{"compound": "polar Pca2₁ HfO2 containing Y on 6.25% of cation sites together with compensating O-site vacancies on 1.56% of O sites", "system": "in-plane lattice fixed to the polar phase's (001) plane at +1% biaxial strain, most stable orientation of this phase, one Hf30Y2O63 special quasirandom structure", "method": "r²SCAN+rVV10", "effective coordination number (ECN) of Y": 6.3, "average length of bonds to Y [Å]": 2.259, "effective coordination number (ECN) of Hf": 6.6, "average length of bonds to Hf [Å]": 2.132, "effective coordination number (ECN) of O": 3.4, "average length of bonds to O [Å]": 2.136}